DFT results

Task: estimate the phonons alone in r2SCAN, at 300 K result for Ni9In7Ga2 (P-62m).
Answer: electronic mean free path ℓ at T = 300 K calculated with r²SCAN 14.9 nm

Q: What does r2SCAN meta-GGA give for the (0001) surface of C14H3F4 (P-6)?
A: The specific surface energy is 0.13 J/m2.

Q: What does r2SCAN meta-GGA give for HfNbV₄ (No. 216) (remark: the magnetic order is undecided)?
A: The largest atomic magnetic moment is 0.26 μB, the saturation magnetisation μ_0M_s is 0.23 T, the absolute spin polarisation at the Fermi level is 42 % and the E(lowest non-FM order) − E(FM) is 0.3 meV per magnetic atom.

Q: What does r2SCAN+rVV10 give for the (011) facet of Rb₂BrCl₅ (No. 26)?
A: The specific surface energy is 0.24 J/m2.

Task: estimate the r2SCAN meta-GGA result for Al₈Ti₃N₁₂ (No. 157).
Answer: average volume per atom 10.7 Å³ per atom

Q: What does DD-r2SCANH with spin-orbit coupling give for TiSnO₄ (No. 65)?
A: The DD-r2SCANH minimum direct gap minus fundamental gap is 0.00 eV.

Task: estimate the isotropic Eliashberg theory in r2SCAN result for PdAl₂ (No. 225) (spin-orbit: if heavy).
Answer: T_c from the isotropic Eliashberg equations using r2SCAN with any SOC correction applied 0.4 K

Q: What does r2SCAN meta-GGA give for Fe4Ge (R-3m)?
A: The ρ_calc is 8.18 g cm⁻³, the ΔE vs. competing phases is 4 meV per atom and the DOS at E_F is 0.41 per eV per atom.

Q: What does r2SCAN, from the Fermi surface give for PrRu₄P₁₂ (No. 204)?
A: The average Drude plasma frequency is 1.57 eV.

Q: What does r2SCAN meta-GGA give for FeNiB₂ (No. 38)?
A: The bulk modulus K is 262 GPa.

Task: estimate the r2SCAN with the coupling to phonons result for Sc₄GeS₃ (No. 166) (spin-orbit: if heavy).
Answer: r2SCAN electronic specific heat coefficient γ, including any spin-orbit correction 10.67 mJ/(mol K²)

Task: estimate the r2SCAN meta-GGA result for MnAl₄C₂ (No. 12).
Answer: calculated electronic band gap 0.00 eV

Task: estimate the Boltzmann equation in r2SCAN+U result for BaCu3O4 (Cmmm) (temperature: 300) (remark: without scattering by spins).
Answer: orientation-averaged phonon thermal conductivity at T = 300 K from r²SCAN+U Boltzmann transport calculations 5.64 W/(m K), smallest principal value of the r2SCAN+U lattice thermal conductivity tensor at 300 K 2.98 W/(m K) and maximum-to-minimum directional phonon thermal conductivity ratio at 300 K from r²SCAN+U 2.4

Q: What does r2SCAN meta-GGA give for CuTaW2Te6 (Cmc21)?
A: The formation energy from the elements is -0.14 eV/atom.

Task: estimate the r2SCAN+rVV10 result for Ba3La2Ge2S4 (R-3m).
Answer: bulk modulus K 57 GPa

Task: estimate the r2SCAN meta-GGA result for HfZrCu₂ (No. 99).
Answer: ρ_calc 9.69 g cm⁻³, ΔE vs. competing phases 34 meV per atom, cohesive energy per atom 5.10 eV/atom and DOS at E_F 0.57 per eV per atom

Q: What does r2SCAN+rVV10 give for AgC4N3 (Ima2)?
A: The calculated E_g^dir is 3.72 eV.

Q: What does Meep, on PBEsol with the gap of HSE06 give for Zr₃Os₂AuSb₃ (No. 44) (gap: HSE06, wavelength: 365, period: 100, width: 30, height: 150)?
A: The wire-grid polarizer extinction ratio at 365 nm is 51.8 dB and the WGP transmission T (λ = 365 nm) is 56 %.

Q: What does r2SCAN meta-GGA give for Gd2O3 (C2/m)?
A: The bulk modulus K is 136 GPa.
In experiments on Gd2O3 (C-type cubic, Ia-3), the bulk modulus is 118 GPa (Birch-Murnaghan fit with B0' = 13.9, high-pressure XRD).

Q: What does an optimally tuned hybrid with spin-orbit coupling give for LiBSe₂ (No. 122)?
A: The calculated electronic band gap is 3.27 eV.

Task: estimate the r2SCAN+U result for MnPtO₄ (No. 43).
Answer: largest atomic magnetic moment 2.64 μB, saturation magnetisation μ_0M_s 0.00 T and E(lowest non-FM order) − E(FM) -1.3 meV per magnetic atom

Q: What does r2SCAN meta-GGA give for ScGaAs₂ (No. 36)?
A: The net spin moment is 0.00 μB per atom.

Task: estimate the r2SCAN meta-GGA result for the (110) facet of TiNbRu₂ (No. 65).
Answer: specific surface energy 2.50 J/m2

Task: estimate the r2SCAN meta-GGA result for Cs₃KHf₂O₆ (No. 40).
Answer: ρ_calc 5.98 g cm⁻³, ΔE vs. competing phases 17 meV per atom and cohesive energy per atom 5.42 eV/atom

Q: What does r2SCAN meta-GGA give for the (111) surface of IrSi2 (Fm-3m)?
A: The specific surface energy is 1.13 J/m2.

Task: estimate the r2SCAN, from the Fermi surface result for NaGeSi5 (Pnma).
Answer: average Drude plasma frequency 3.76 eV

Task: estimate the r2SCAN meta-GGA result for Na5Ca2N (P-3m1).
Answer: intrinsic resistivity at 300 K 5.2 μΩ·cm

Q: What does r2SCAN+rVV10 with the gap of HSE06, with independent particles give for W₄B₄Se₁₁S (No. 164)?
A: The maximum refractive index over all polarization directions at a wavelength of 1550 nm is 3.40.

Q: What does r2SCAN meta-GGA give for Cs₉Pt₃In₅ (No. 187)?
A: The net spin moment is 0.00 μB per atom.

Task: estimate the DFT (PBEsol) result for Ba₄GaAl₅MoO₁₆ (No. 119).
Answer: elastic shear modulus 41 GPa and E 107 GPa

Task: estimate the Boltzmann equation in PET-MAD, on a structure that the potential relaxed and DFT didn't result for Mg2SeS (R-3m) (temperature: 300).
Answer: average κ_L at 300 K (MLIP, BTE) 5.10 W/(m K), κ_ph at 300 K along the most thermally conductive direction, from the BTE using a machine learning potential (MLP) 5.16 W/(m K), smallest principal value of the MLIP-based BTE lattice thermal conductivity tensor at 300 K 5.07 W/(m K), MLIP-based Boltzmann-transport lattice thermal conductivity anisotropy (highest/lowest direction) at 300 K 1.02, isotopically pure mean κ_L at 300 K (MLIP, BTE) 5.24 W/(m K) and phonon ⟨Γ/ω⟩ at 300 K (MLIP, BTE) 2.34 %

Q: What does HSE06 hybrid DFT give for Hf₂Ti₃GeO₁₂ (No. 2)?
A: The calculated electronic band gap is 4.64 eV.